Calculated properties

Task: estimate the r2SCAN result for the Sr-Ru-Ga compound Sr2RuGa6 (space group P-3m1).
Answer: width of the hyperbolic frequency range 0.00 eV and average interband ε₂ between 800 and 2500 nm 56

Q: What does r2SCAN+rVV10 give for SrLuCuTeSe2 (space group Cmcm)?
A: The Sr-site V_zz is -2.80 ×10²¹ V/m², the electric field gradient asymmetry η at the strontium nucleus is 0.57, the Sr NQCC (absolute value) is 20.6 MHz, the highest Sr NQR frequency is 3.35 MHz, the Lu-site V_zz is 4.52 ×10²¹ V/m² and the electric field gradient asymmetry η at the lutetium nucleus is 0.53.

Q: What does r2SCAN give for SrPd2SiAs (space group I4mm)?
A: The stiffness matrix element C11 is 168 GPa, the stiffness matrix element C12 is 47.9 GPa, the stiffness matrix element C13 is 78.1 GPa, the stiffness matrix element C33 is 153 GPa, the stiffness matrix element C44 is 52.9 GPa and the stiffness matrix element C66 is 29.2 GPa.

Task: estimate the r2SCAN result for the Ba-Zn-In-Al compound Ba2ZnIn3Al4 (space group P-4m2).
Answer: Zn NQCC (absolute value) 12.9 MHz and highest Zn NQR frequency 3.86 MHz

Q: What does r2SCAN+rVV10 give for Tl3U3PuTe8 (thallium uranium plutonium telluride) (space group R-3m)?
A: The net magnetization is 0.87 Bohr magnetons per atom.

Task: estimate the r2SCAN+rVV10 result for Ag(O2)2F (space group C2/m).
Answer: Ag-site V_zz -15.9 ×10²¹ V/m², electric field gradient asymmetry η at the silver nucleus 0.05, O-site V_zz 14.8 ×10²¹ V/m², electric field gradient asymmetry η at the oxygen nucleus 0.05, O NQCC (absolute value) 9.18 MHz and highest O NQR frequency 2.75 MHz

Q: What does r2SCAN give for K4Mo5O15(SeO3)2·2H2O (space group C2)?
A: The density of states effective mass for electrons is 11 m0, the effective density of states in the conduction band at 300 K is 9.2e+20 per cm³, the CB1–CB2 separation is 0.00 eV, the effective mass of a hole (m*_h) is 42 m0, the hole DOS mass m_dh is 13 m0 and the VB effective density of states at 300 K is 1.2e+21 per cm³.

Q: What does r2SCAN give for Mg3CuGa2 (space group Pnma)?
A: The Drude plasma energy ħΩ_p is 4.46 eV, the root-mean-square Fermi velocity is 7.10 ×10⁵ m/s, the product of electrical resistivity ρ and carrier mean free path λ is 19.0 ×10⁻¹⁶ Ω m², the minimum plasma energy ħω_p is 3.30 eV, the highest plasma frequency ω_p in any direction is 5.73 eV and the ρ × λ (best axis) is 12.2 ×10⁻¹⁶ Ω m².